According to RPBE on rescaled r2SCAN geometries, the point defect F_i in tetragonal Ta4N5 (space group I4/m) (under 1 bar of F2, if no compound forms) (remark: not checked against measurements) has a log₁₀ ceq (dissolved F atoms per host atom, T = 100 °C) of -15.6, a log₁₀ ceq (dissolved F atoms per host atom, T = 400 °C) of -10.6 and a log₁₀ ceq (dissolved F atoms per host atom, T = 800 °C) of -8.3.

According to r2SCAN, the point defect F_i in hexagonal tantalum diboride (TaB2) (space group P6/mmm) (under 1 bar each of HF and H2, if no compound forms) (remark: not checked against measurements; the real crystal is probably full of vacancies, unlike this ideal one) has a log₁₀ ceq (dissolved F atoms per host atom, T = 100 °C) of -86.5, a log₁₀ ceq (dissolved F atoms per host atom, T = 400 °C) of -50.1 and a log₁₀ ceq (dissolved F atoms per host atom, T = 800 °C) of -33.2.

According to RPBE on rescaled r2SCAN geometries, interstitial F in VN (space group P-6m2) (under 1 bar of F2, if no compound forms) (remark: not checked against measurements) has a log₁₀ ceq (dissolved F atoms per host atom, T = 100 °C) of -39.9, a log₁₀ ceq (dissolved F atoms per host atom, T = 400 °C) of -24.5 and a log₁₀ ceq (dissolved F atoms per host atom, T = 800 °C) of -17.3.